Calculated properties

## BaCaTi₂O₆ in Pmm2, orthorhombic
PBE results
remark: doubtful: it includes the strain energy of another functional's geometry
formation energy from the elements: -3.08 eV atom⁻¹